We ran r2SCANh on BaMg2Bi2 [P-3m1, #164] and found that its formation energy per atom is -0.84 eV atom⁻¹.